First-principles data

Sb substituting for Ge (4-fold site) in MgAu2TiGe2 in R3m (25% Sb) was studied in DFT-PBEsol, where its lattice constant a equals 4.294 Å, its lattice constant c equals 21.93 Å, its mean distance from the doped site to its 4 nearest neighbours equals 2.772 Å and its change in volume per atom equals 3.555 %.